Calculated properties

Formula  Space group  Case  Method  Remark  Density of states N(E) averaged over approximately E_F ± 0.4 eV [states/eV per atom]
Pd₂B  Pnnm, #58  -  BEEF-vdW  -  0.282
ZnPd₂Ti  I4/mmm, #139  -  HSE06  doubtful: the average over energy may be far from the value at the Fermi level itself, and can even change the other way  0.421
MgRhPtAl  F-43m  Cu substituting for Rh, 1 in 8  r2SCAN  -  0.372
ordered Sn₀.₃Si₀.₇  Imm2, #44  neutral tin monovacancy (site 2 of 3), 30-atom host supercell  HSE06  -  0.080